H interstitial near the interfaces of ZrO2 on SiO2 on Si(001), 0.7 Å into the amorphous SiO2 from interface 2, the first interface of SiO2 with ZrO2, bonded to 1 O at charge +1, bonded to 2 Zr at charge -1, Fermi level at the VBM of Si, against H2 molecules by HSE06 (remark: one site in one model; its depth differs with its charge; not checked against measurements) -> formation energy (charge -1) 0.83 eV
trigonal Cu2Al3 (P-3m1), freestanding 1.43-nm-thick (11-20)-oriented thin film, 7 atomic layers, 300 K, current along [0001] by RPBE on rescaled r2SCAN geometries (remark: not checked against measurements) -> ballistic conductance per width (Fermi level shifted by -0.2 eV) 9.82 G₀/nm, ballistic conductance per width (Fermi level shifted by -0.1 eV) 9.82 G₀/nm, ballistic conductance per width (Fermi level shifted by +0.1 eV) 9.35 G₀/nm, ballistic conductance per width (Fermi level shifted by +0.2 eV) 9.38 G₀/nm
BN (F-43m), N on B's site, net spin 1 μB at charge +1 and 0 μB at charge 0 by r2SCAN (remark: such values missed their lab check) -> emission width at 0 K (electron capture at charge +1) 0.68 eV, emission width at 0 K (hole capture at charge 0) 0.69 eV
product complex of the gas-phase ligand exchange Pt(CH3)2(cod) + Al(C2H5)3 → Pt(C2H5)(CH3)(cod) + Al(C2H5)2(CH3), singlet; cod: 1,5-cyclooctadiene by ωB97X-D3(BJ) -> Pt-C distance (bond that the reaction breaks) 3.76 Å, Pt-C Mayer bond order (bond that the reaction breaks) 0.00, Al-C distance (bond that the reaction breaks) 3.15 Å, Al-C Mayer bond order (bond that the reaction breaks) 0.08, Pt-C distance (bond that the reaction forms) 2.06 Å, Pt-C Mayer bond order (bond that the reaction forms) 0.90
diamond (C), defect pair of substitutional S and substitutional O (S_C–O_C), charge +1, spin 1/2, about Cs symmetry, nucleus: C with 4 C at 1.53 to 1.55 Å, 2.33 Å from the atom with the most spin, mean of 2 alike by HSE06 -> principal ¹³C hyperfine value (smallest in size) 39.2 MHz, principal ¹³C hyperfine value (middle in size) 39.5 MHz, principal ¹³C hyperfine value (largest in size) 53.5 MHz, core-polarization part of the isotropic ¹³C hyperfine coupling -3.91 MHz
alpha-Al2O3 (R-3c), defect pair of interstitial H and a Ca dopant on an Al site (H_i–Ca_Al), charge +1, spin 1/2, about C1 symmetry, nucleus: Al with 6 O at 1.79 to 2.03 Å, 2.01 Å from the atom with the most spin by r2SCAN on HSE06 geometries (remark: the isotropic part lacks core polarization) -> isotropic ²⁷Al hyperfine coupling a -11.9 MHz, axial ²⁷Al hyperfine coupling b (A∥ = a + 2b) 0.63 MHz
GaAlAs2 (P-4m2) with Si on 3.12% of the Al sites (3.4×10²⁰ cm⁻³), ordered alloy, periodic array of neutral dopants, at the undoped r2SCAN lattice, no spin-orbit coupling by TASK on r2SCAN geometries (remark: the same calculation in HSE06 missed its lab check; the sampled k-points may miss some valleys) -> Fermi level above the valence band edge 2.327 eV, optical effective mass of the electrons 0.285 m_e, unscreened plasma energy 1.29 eV
B1 MgO, B dopant on a Mg site (B_Mg), net spin 1 μB at charge 0 and 0 μB at charge -1 by HSE06 (remark: such energies were too low in their lab check) -> vertical photoionization energy (electron release from charge -1) 3.19 eV, vertical emission energy if radiative (hole capture at charge -1) 3.35 eV
indium gallium oxide (amorphous, 2 In per 1 Ga), O atom (bonded to 2 In and 2 Ga; to 3 In and 1 Ga without the defect; 2.03 Å from the defect) at an O vacancy (charge +2; the missing O was bonded to 2 In and 1 Ga; nearest metals Ga at 2.0 Å, In at 2.2 Å, In at 2.6 Å, In at 3.0 Å and Ga at 3.4 Å) by LAK on r2SCAN geometries (remark: such values missed their lab check; a learned potential made the glass) -> quadrupole coupling C_Q of ¹⁷O 2.60 MHz
m-HfO2, defect pair of an O vacancy defect and a La dopant on a Hf site (Vac_O–La_Hf), charge -1, on the O site with 3 Hf at 2.04 to 2.14 Å, atom: Hf with 6 O at 2.08 to 2.34 Å, 2.0 Å from the defect by HSE06 ΔSCF on r2SCAN geometries (remark: such values missed their lab check, which had only other elements; the frozen core may make Hf's shifts 10 to 20% too large) -> core-level Hf 4f binding-energy shift (relative to the perfect crystal) -0.90 eV
pristine Ru(0001), band of the antisymmetric C-H stretch of CH3 bonded to Al (2 modes per cell) at the reacting site after the step AlMe3 → AlMe2* + Me*, 1.0 nm² cell by rev-vdW-DF2 (remark: the product may have lower forms) -> mean length of the stretching bonds 1.103 Å
alpha-quartz SiO2 (P3221), Hf on Si's site next to S on O's site, charge +3, spin 1/2, about C1 symmetry, nucleus: Si with 3 O at 1.59 Å and 1 S at 2.34 Å, 2.34 Å from the atom with the most spin by r2SCAN on HSE06 geometries (remark: the isotropic part lacks core polarization) -> isotropic ²⁹Si hyperfine coupling a 23.8 MHz, axial ²⁹Si hyperfine coupling b (A∥ = a + 2b) 0.93 MHz
H3PO4-promoted hydrolytic Ge-H bond rupture in the Ge(GeH3)3-H germanium cluster in water, 3 further explicit waters, etchant at 1 mol/L, direct path with no adduct by ωB97M-V/SMD//B3LYP-D4 (remark: this method missed its lab check) -> electronic energy of the reactant complex relative to the separated reactants -31.9 kJ/mol, electronic energy of the transition state relative to the separated reactants (Ge-O forms, Ge-H breaks and 3 H transfers) 101.1 kJ/mol, electronic energy of the product complex relative to the separated reactants -10.8 kJ/mol
zircon (ZrSiO4), vanadium dopant on a Zr site by DD-RSH-CAM (remark: less sure for a partly filled d or f shell; the carriers may be the host's own; a charge may not be stable; this method missed its lab check) -> transition level above valence band (-2/-3) 7.65 eV, transition level below conduction band (-2/-3) 0.34 eV
the reaction Mo(N(CH3)2)4(NH2)* + H* → Mo(N(CH3)2)3(NH2)* + HN(CH3)2* on Mo/N-terminated β-Mo2N(001) by RPBE//rev-vdW-DF2 -> activation barrier from the separately adsorbed reactants 1.03 eV
Ga on Si's site near the interface of Si3N4 on the polar faces of Al0.25Ga0.75N, 2.8 Å into the amorphous Si3N4 from interface 2, the N face, (000-1), of Al0.25Ga0.75N against Si3N4, at a site bonded to 4 N by HISS (remark: one site in one model; involves a charge at which the stack's own anions bond to each other; not converged with the cell's size; the same calculation in HSE06 missed its lab check) -> effective correlation energy U (charge 0) -0.81 eV
bare TiN(100), surface N atom (bonded to 5 Ti, and to C of the adsorbate; level with the adsorbate-free surface's top heavy atom) beside intact adsorbed COS, coverage 0.86 per nm² by r2SCAN+rVV10 -> shortest bond length N-Ti 2.20 Å, longest bond length N-Ti 2.28 Å, bond length N-C (to the adsorbate) 1.39 Å
wurtzite GaN (P6_3mc), defect pair of a S dopant on a N site and a Cd dopant on a Ga site (S_N–Cd_Ga), charge 0 by r2SCAN (remark: such values missed their lab check, which had only other elements) -> initial-state Ga 2p binding-energy shift from the perfect crystal (mean over 3 atoms 2.8 Å from the defect's centre) 0.46 eV, initial-state Ga 2p binding-energy shift from the perfect crystal (one atom 3.3 Å from the defect's centre) -0.16 eV, initial-state Ga 2p binding-energy shift from the perfect crystal (mean over 2 atoms 3.8 Å from the defect's centre) -0.14 eV, initial-state Ga 2p binding-energy shift from the perfect crystal (mean over 2 atoms 4.0 Å from the defect's centre) -0.15 eV
Ag_Ti substitutional defect in amorphous Ti42Si8N50, mean over sites by PBEsol on r2SCAN geometries (remark: not checked against measurements; a learned potential made the glass; only 2 sites gave a value; sites were chosen for an easy hop of the host's atom) -> binding energy to a neighbouring Ti vacancy (positive if they attract) -0.31 eV
CH3CH(CH3)OH adsorbate on the Si/Ti-terminated Ti5Si3(0001) facet by optB88-vdW//rev-vdW-DF2 (remark: the same calculation in rev-vdW-DF2 missed its lab check on binding energies; the program warned about an electronic state) -> harmonic free energy of adsorption at 10 Pa (200 °C) -0.02 eV, harmonic free energy of adsorption at 10 Pa (300 °C) 0.22 eV, harmonic free energy of adsorption at 10 Pa (400 °C) 0.46 eV
3C-SiC (F-43m), Be on Si's site, net spin 2 μB at charge 0 and 1 μB at charge -1 by DD-r2SCAN (remark: the spin is unsure) -> transition level above valence band (0/-1) 0.59 eV, transition level below conduction band (0/-1) 2.02 eV [expt.: SiC (6H, P63mc): defect level above the valence band 0.6 eV (for Be, acceptor, one of several levels listed), defect level above the valence band 320 meV (for Be, acceptor)]
Hhfac adsorbed on Al/Cu-terminated θ-CuAl2(101), Hhfac: hexafluoroacetylacetone (enol) by detailed balance with unit sticking on rev-vdW-DF2 (remark: this method missed its lab check on binding energies) -> log10 of the desorption rate constant in s⁻¹ (200 °C) -0.9, log10 of the desorption rate constant in s⁻¹ (300 °C) 2.4, log10 of the desorption rate constant in s⁻¹ (400 °C) 4.7
Si₂Ge≡Ge• centre near the SiO2/relaxed Si0.75Ge0.25(001) interface, 1.4 Å into the Si0.75Ge0.25 from interface 1, total charge 0, reaction: Ge• + HF → Ge-F + H by r2SCAN+rVV10 (remark: one path at one site in one model; the released atom ends up bonded, not free; not checked against measurements) -> forward barrier 1.66 eV, reverse barrier 1.11 eV, reaction energy (final less initial state) 0.55 eV
ordered Hf0.5Zr0.5O2 (Pc), defect pair of a Ta dopant on a Hf site and a Ga dopant on a Hf site (Ta_Hf–Ga_Hf), polar orthorhombic phase, Hf and Zr in alternate (001) planes, charge -1, spin 1/2, about C1 symmetry, nucleus: Ta with 7 O at 1.98 to 2.33 Å, part of the defect and with the most spin by DD-PBE0 on HSE06 geometries (remark: transition-metal guests' couplings missed their lab check; much of the isotropic part may be the PAW potential's error; the PAW potential made test molecules' isotropic parts too large; the orbital term is left out, and may be large; the isotropic part lacks core polarization) -> isotropic ¹⁸¹Ta hyperfine coupling a -534 MHz